Computed values

Calculations on Be3Hg3SeTe5 in No. 156 (+1% [0001] uniaxial strain) with MN12-SX yield a computed band-gap energy of 0.31 eV.